r²SCAN run on Zr2V3Ni [R-3m] finished: number of electrons in occupied 4d states per Zr atom = 3.2, mean energy of the filled zirconium 4d states measured from the Fermi level = -1.63 eV, number of electrons in occupied 3d states per V atom = 4.0, mean energy of the filled vanadium 3d states measured from the Fermi level = -1.34 eV, number of electrons in occupied 3d states per Ni atom = 8.7, mean energy of the filled nickel 3d states measured from the Fermi level = -2.46 eV
r²SCAN run on hexagonal UFeGa [P-62m] finished: number of electrons in occupied 6d states per U atom = 3.0, mean energy of the filled uranium 6d states measured from the Fermi level = -2.58 eV, number of electrons in occupied 5f states per U atom = 2.9, mean energy of the filled uranium 5f states measured from the Fermi level = -0.74 eV, number of electrons in occupied 3d states per Fe atom = 6.7, mean energy of the filled iron 3d states measured from the Fermi level = -2.31 eV
r²SCAN run on tetragonal La5Sc4In4 [I4/m] finished: number of electrons in occupied 5s states per In atom = 1.2, mean energy of the filled indium 5s states measured from the Fermi level = -5.42 eV, number of electrons in occupied 5p states per In atom = 2.6, mean energy of the filled indium 5p states measured from the Fermi level = -1.24 eV
r2SCAN+rVV10 run on triclinic C10H9N3O2S2 [P-1] finished: number of electrons in occupied 2p states per N atom = 3.3, DOS-weighted average of E − E_VBM over occupied N 2p states = -5.74 eV, number of electrons in occupied 3p states per S atom = 4.1, DOS-weighted average of E − E_VBM over occupied S 3p states = -3.18 eV
r²SCAN run on Ca2NiRhSb2 [Ibam] finished: number of electrons in occupied 5p states per Sb atom = 4.2, mean energy of the filled antimony 5p states measured from the Fermi level = -3.23 eV
r²SCAN run on rhombohedral Ag2Ga6Al [R3] finished: number of electrons in occupied 4d states per Ag atom = 9.7, mean energy of the filled silver 4d states measured from the Fermi level = -5.67 eV, number of electrons in occupied 4s states per Ga atom = 1.2, mean energy of the filled gallium 4s states measured from the Fermi level = -5.76 eV, number of electrons in occupied 4p states per Ga atom = 2.0, mean energy of the filled gallium 4p states measured from the Fermi level = -3.90 eV
r²SCAN run on orthorhombic Lu2Ni3B6 [Cmmm] finished: number of electrons in occupied 5d states per Lu atom = 2.1, mean energy of the filled lutetium 5d states measured from the Fermi level = -4.11 eV, number of electrons in occupied 4f states per Lu atom = 14, mean energy of the filled lutetium 4f states measured from the Fermi level = -4.43 eV, number of electrons in occupied 3d states per Ni atom = 8.7, mean energy of the filled nickel 3d states measured from the Fermi level = -2.73 eV
r2SCAN+rVV10 run on triclinic C7H11MnN5O7 [P-1] finished: number of electrons in occupied 2p states per N atom = 3.5, DOS-weighted average of E − E_VBM over occupied N 2p states = -5.60 eV, number of electrons in occupied 1s states per H atom = 0.4, DOS-weighted average of E − E_VBM over occupied H 1s states = -8.29 eV
r²SCAN run on Sc2Ti3Si4 [P21/c] finished: number of electrons in occupied 3d states per Sc atom = 2.0, mean energy of the filled scandium 3d states measured from the Fermi level = -1.85 eV, number of electrons in occupied 3d states per Ti atom = 3.0, mean energy of the filled titanium 3d states measured from the Fermi level = -1.54 eV, number of electrons in occupied 3p states per Si atom = 3.2, mean energy of the filled silicon 3p states measured from the Fermi level = -2.90 eV
r²SCAN run on monoclinic Ca8MgCu2 [C2/m] finished: number of electrons in occupied 3d states per Cu atom = 9.9, mean energy of the filled copper 3d states measured from the Fermi level = -2.92 eV
r²SCAN run on rhombohedral NaNdS2 [R-3m] finished: number of electrons in occupied 5d states per Nd atom = 1.8, number of electrons in occupied 3p states per S atom = 4.9, DOS-weighted average of E − E_VBM over occupied S 3p states = -1.31 eV
r²SCAN run on orthorhombic MoSnSb [Fddd] finished: number of electrons in occupied 4d states per Mo atom = 5.5, mean energy of the filled molybdenum 4d states measured from the Fermi level = -2.56 eV, number of electrons in occupied 5s states per Sn atom = 1.4, mean energy of the filled tin 5s states measured from the Fermi level = -7.45 eV, number of electrons in occupied 5p states per Sn atom = 2.5, mean energy of the filled tin 5p states measured from the Fermi level = -3.45 eV
r2SCAN+rVV10 run on triclinic NiBr2F8 [P-1] finished: number of electrons in occupied 3d states per Ni atom = 8.2, DOS-weighted average of E − E_VBM over occupied Ni 3d states = -1.25 eV, number of electrons in occupied 4p states per Br atom = 3.3, DOS-weighted average of E − E_VBM over occupied Br 4p states = -4.45 eV, number of electrons in occupied 2p states per F atom = 5.4, DOS-weighted average of E − E_VBM over occupied F 2p states = -3.82 eV
r²SCAN run on V3Ga2Al [Cmmm] finished: number of electrons in occupied 3p states per Al atom = 2.3, mean energy of the filled aluminum 3p states measured from the Fermi level = -4.00 eV
r2SCAN+rVV10 run on monoclinic C13H19NO2 [Cc] finished: number of electrons in occupied 2p states per N atom = 3.5, DOS-weighted average of E − E_VBM over occupied N 2p states = -4.10 eV
r²SCAN run on hexagonal HfAuZn [P63/mmc] finished: number of electrons in occupied 5d states per Hf atom = 3.5, mean energy of the filled hafnium 5d states measured from the Fermi level = -2.84 eV, number of electrons in occupied 5d states per Au atom = 9.4, mean energy of the filled gold 5d states measured from the Fermi level = -5.86 eV, number of electrons in occupied 3d states per Zn atom = 10, mean energy of the filled zinc 3d states measured from the Fermi level = -7.60 eV